Compound & Space group & Case & Method & Remark & Result \\
\hline
β-Si3N4 & P63/m & Al on Si's site next to O on N's site, on the N site with 3 Si neighbours at a mean 1.73 Å, net spin 1 μB at charge -1 and 0 μB at charge -2 & HSE06 + one-dimensional multiphonon theory & one charge is never the lowest (negative U); the pair isn't bound at some charges; such values missed their lab check badly, and real capture can be far faster & direct multiphonon-emission cross section for conduction-band electron capture at 300 K, q = -1 1e-18 cm²; direct multiphonon-emission cross section for conduction-band electron capture at 150 K, q = -1 1.5e-19 cm²; direct multiphonon-emission cross section for conduction-band electron capture at 450 K, q = -1 2.4e-18 cm²; nonradiative electron capture coefficient at 300 K, direct multiphonon emission, for a center initially in charge state -1 1.5e-11 cm³/s; local Arrhenius activation energy of the electron-capture cross-section σ$_n$ at about 300 K, trap charge -1 before capture 0.06 eV \\
an O vacancy near the interface of Al-doped HfO2/SiO2 on Si(001) & - & 0.8 Å into the amorphous SiO2 from interface 2, the first interface of SiO2 with HfO2, total charge 0, reaction: Si-Si + H2 → Si-H + H-Si & r2SCAN+rVV10 + transition-state theory with a kT/h prefactor & one path at one site in one model; may include a change elsewhere in the stack; not checked against measurements & log10(k$_f$/s⁻¹) with zero-point energy correction at 125 °C -20.7; log10(k$_f$/s⁻¹) with zero-point energy correction at 400 °C -6.7; log10(k$_{rev}$/s⁻¹) with zero-point energy correction at 125 °C -22.2; log10(k$_{rev}$/s⁻¹) with zero-point energy correction at 400 °C -7.6 \\
wurtzite GaN & P6$_3$mc & F-Cd pair ($\mathrm{F_{i}}$–$\mathrm{Cd_{Ga}}$), charge -1, spin 1/2, about C1 symmetry, nucleus: Ga with 4 N at 1.94 to 1.96 Å, 1.96 Å from the atom with the most spin & HSE06 & - & ⁶⁹Ga quadrupole coupling constant 16.5 MHz; η$_{EFG}$ 0.82; spin-up minus spin-down electron count in the atom's Voronoi cell -0.007 electrons; integrated s spin density inside the atomic PAW sphere -0.005 electrons; spin-up minus spin-down p occupation in the atom's PAW sphere -0.011 electrons; N$_d$↑ − N$_d$↓ in the atom's PAW sphere 0.006 electrons \\
InAl$_7$N$_8$ & Cm & Pt substituting for Al ($\mathrm{Pt_{Al}}$), an ordered alloy, on the 2a site with 4 N neighbours at a mean 1.91 Å & r2SCAN & - & Pt–N nearest-neighbour bond length for charge -2 2.07 angstrom; off-center displacement of Pt (charge state -2) 0.53 angstrom; Pt–N nearest-neighbour bond length for charge -3 2.10 angstrom; off-center displacement of Pt (charge state -3) 0.72 angstrom \\
melt-quenched amorphous InGaZnO$_4$ (quench rate 270 K/ps) & - & O atom (neighbours Ga at 1.92 Å (which has 4 O), Zn at 1.96 Å (4 O), Zn at 2.07 Å (4 O), Zn at 2.08 Å (4 O); 2.9 Å from the defect) at an O vacancy (charge +2; the missing O was bonded to 2 In and 2 Zn; nearest metals In at 2.4 Å, Zn at 2.4 Å, In at 2.4 Å, Zn at 2.5 Å and Zn at 3.2 Å), 1 eV broadening, energy scale calibrated to ZnO's measured peak & r2SCAN with a full core hole & not checked against measurements; a learned potential made the glass & σ$_{peak}$ of the O K-edge absorption (single peak) 1.36 Mb \\
indium gallium oxide (amorphous, 2 In per 1 Ga) & - & In atom (bonded to 6 O at 2.09 to 2.39 Å), defect-free, quenched sample 7 & HSE06 on r2SCAN geometries & such values missed their lab check, which had only other elements; a learned potential made the glass & ¹¹⁵In NMR quadrupolar coupling parameter C_Q 98 MHz \\
bare Si(111), with adatoms and rest atoms (2×2) & - & etch step CCl4(g) → CCl3 (on 1 Si) + Cl (on 1 Si) (CCl4 breaking its C-Cl bond), 1.54 nm² cell & HSE06-D3(BJ)//r2SCAN+rVV10 & not checked against measurements & energy of adsorption before the reaction step (negative if bound) -0.71 eV; reaction energy referenced to the separated reactants -3.88 eV \\
indium gallium oxide (amorphous, 1 In per 2 Ga) & - & O atom (bonded to 2 In and 1 Ga; 3.61 Å from the defect) at interstitial H (charge -1; as a hydroxyl; nearest metals Ga at 2.5 Å, Ga at 2.6 Å, In at 2.8 Å, In at 3.0 Å and In at 3.1 Å) & LAK on r2SCAN geometries & such values missed their lab check; a learned potential made the glass; metals trap two of the electrons, and in HSE06 such forms are almost never as stable as charge +1; includes a lasting rearrangement of the glass & ¹⁷O quadrupolar coupling constant C_Q 5.75 MHz \\
Mo & Im$\bar{3}$m & Hf randomly substituted for Mo, 3.0 per 100 lattice sites & LDA on PBEsol geometries & - & DOS at E$_F$ 0.53 states/(eV atom) \\
amorphous In-Zn oxide (In:Zn = 1:5) & - & O atom (bonded to 3 In and 1 Zn; 3.13 Å from the defect) at an O vacancy holding one H (charge -1; as H on metal; the missing O was bonded to 2 In and 2 Zn; nearest metals Zn at 1.8 Å, In at 2.3 Å, In at 2.4 Å, Zn at 2.7 Å and Zn at 3.6 Å) & r2SCAN & such values missed their lab check; a learned potential made the glass; it may ionize in a larger cell; metals trap two of the electrons, and in HSE06 such forms are almost never as stable as charge +1; the sign means little, as η is near 1 & ¹⁷O quadrupolar coupling constant C_Q -2.37 MHz; quadrupolar asymmetry 0.99 \\
the second intermediate in the aqueous cleavage of the Ti-O bond of Ti(OH)3-OTi(OH)3 (a cluster model of TiO2) by acetic acid & - & 3 further explicit waters, etchant at 1 mol/L, a path on which the metal first binds the new group; at this point: with the bond whole and a new group other than water on the metal & B3LYP-D4/C-PCM & - & interatomic distance r(Ti-O) for the bond to the departing group 2.049 angstrom \\
HfO2 & Pca21 & W on Hf's site, charge -3, spin 1/2, about C1 symmetry, nucleus: Hf with 7 O at 2.04 to 2.51 Å, 2.94 Å from the atom with the most spin & DD-PBE0 on HSE06 geometries & the electron may be partly the host's own & spin-up minus spin-down electron count in the atom's Voronoi cell -0.017 electrons \\
hydroxylated anatase TiO2(001), with 4.7 terminal OH per nm² & - & C atom (in C12H21O2Ti; bonded to 3 H and C; one of 5 alike) of the adsorbed product of the step O-H* + Ti(C5Me5)(OMe)3 → O-Ti(C5Me5)(OMe)2* + MeOH, coverage 0.78 per nm² & r2SCAN ΔSCF on r2SCAN+rVV10 geometries & not checked against measurements; the real surface's full reconstruction is left out; the product may have lower forms & core-level C 1s binding-energy shift (relative to C bonded to 3 H and C in gaseous Ti(C5Me5)(OMe)3) 0.17 eV; initial-state part of the C 1s shift (relative to C bonded to 3 H and C in gaseous Ti(C5Me5)(OMe)3) 0.92 eV; final-state (screening) part of the C 1s shift (relative to C bonded to 3 H and C in gaseous Ti(C5Me5)(OMe)3) -0.75 eV \\
ZnS (wurtzite) & - & stress-free, lowest unconstrained path found for polarization reversal in 48 formula units & r2SCAN+rVV10 & not checked against measurements & energy barrier for polarization reversal 87.8 meV per formula unit \\
wet-etch step in which aqueous OH⁻ and N(CH$_3$)$_4$⁺ together break the Ge-Si bond of the SiGe model GeH$_2$(OH)-SiH$_3$ & - & 3 further explicit waters, etchant at 1 mol/L, its parts already together, associative path & ωB97M-V/C-PCM//B3LYP-D4 & this method missed its lab check & ΔG$_{PC}$ relative to isolated reactants (T = 25 °C) -7.9 kJ/mol \\
C vacancy with added 3 H near the interface of nitrided SiO2 on the polar faces of 4H-SiC & - & 3.8 Å into the 4H-SiC from interface 1, the Si face, (0001), of 4H-SiC against nitrided SiO2 & HSE06 & one site in one model; not checked against measurements & reaction energy of defect passivation against molecular H$_2$, with the Fermi level half the band gap above the 4H-SiC valence band edge (positive if endothermic, negative if exothermic) -0.61 eV \\